Computed values

Q: What does r2SCAN+SOC give for the (010) surface of Sc5HfN6 [C2/m] (4.7 Å film)?
A: The calculated energy gap is 0.0 eV.

Task: estimate the HSE result for ordered Na2Mg0.5Zn0.5Cl2Br2 [Immm].
Answer: ΔEf -1.7 eV atom⁻¹

Q: What does GGA-PBEsol give for a CePd2Si2(100) slab [I4/mmm] (4.1 Å thin film)?
A: The DOS near EF (about ±0.2 eV) is 2.197 states/eV per atom and the spin polarisation of the electronic states near the Fermi level is 60.01 %.

Q: What does r²SCAN give for an Au6AgIn2(100) slab [P42/mnm] (17.8 Å thin film)?
A: The surface energy σ is 1.0 J m⁻².

As measured, InGaZnO4 (phase not stated) has a band gap of 3.4 eV.
Q: What does LDA give for InGaZnO4 [R3m]?
A: The calculated largest eigenvalue gap in the neighborhood of the Fermi level is 1.239 eV and the calculated E_LUMO − E_HOMO is 1.239 eV.

Q: What does r2SCAN+D3(BJ) give for Sb substituting for Se (next to 3 Zr) in Hf2ZrSe2Te4 [P3m1] (1 in 8)?
A: The DOS near EF (about ±0.4 eV) is 0.190 states/eV per atom.

Task: estimate the LDA result for ordered Pt3Ge1.5Si0.5 [C2/m].
Answer: DOS near EF (about ±0.4 eV) 0.365 states/eV per atom

Q: What does HSE give for Zn substituting for In in Zr5InPb3 [P63/mcm] (1 in 4)?
A: The DOS near EF (about ±0.4 eV) is 0.523 states/eV per atom.